{"formula": "O vacancy with 2 N in place of 2 O beside it near the interface of monoclinic HfO2(001) on amorphous SiO2", "case": "0.7 Å inside the m-HfO2 layer, measured from interface 1", "xc": "TASK", "remark": "one site in one model; involves a charge at which two N have bonded as N2 or its anion; the defect moves or rebonds away from this site; the same calculation in HSE06 missed its lab check", "transition level above valence band of monoclinic HfO2 (+6/+5) [eV]": 0.23}